With DFT-r2SCAN, we obtain for K2CdSnS4 (space group Pc) a density of 3.16 g/cm³, an energy above competing phases of 17 meV/atom and a cohesive energy of 3.25 eV/atom. Measurements on K2CdSnS4 (monoclinic) find a density of 3.209 g/cm³ (calculated from lattice parameters, X-ray).
With r2SCAN+rVV10 with independent particles and HSE06's gap, at 589 nm, we obtain for YOBr3 (space group Cmc2_1) a birefringence at 589 nm, if that lies below the direct gap of 0.790 and a refractive index at 589 nm, if that lies below the direct gap of 2.20.
Calculations on Pd3InH (space group Pm-3m) with DFT-r2SCAN yield a plasma energy in r2SCAN of 3.19 eV, a resistivity at 300 K of a square wire 8 nm wide in r2SCAN of 61.9 μΩ cm, a phonon-limited resistivity at 77 K by Ziman's formula of 2.10 μΩ cm, a rise of the phonon-limited resistivity with temperature at 300 K in r2SCAN of 0.42 % per K, a Drude lifetime of the electrons at 300 K in r2SCAN of 33.6 fs and a ratio of the highest to the lowest resistivity by direction in r2SCAN of 1.
Calculations on LuSI (space group Pmmn) (temperature: 300, carriers: holes, doping: 19) with derived from HSE06 and from r2SCAN's bands with HSE06's correction to the gap (with spin-orbit coupling) yield a computed band gap with spin-orbit coupling of 3.14 eV.